At the LDA level, TiSi2C3 in No. 156 (biaxially strained by -1.5% in the (0001) plane) shows a ΔE vs. the undeformed cell of 7.715 meV per atom and a mean in-plane normal stress in the tension-positive convention of -7.792 GPa.

At the PBE level, W in No. 229 ((111) in-plane biaxial strain of +2%, no out-of-plane cell relaxation) shows a (ρλ)_ab of 8.743 10⁻¹⁶ Ω m² and a c-axis resistivity–mean free path product of 8.571 10⁻¹⁶ Ω m².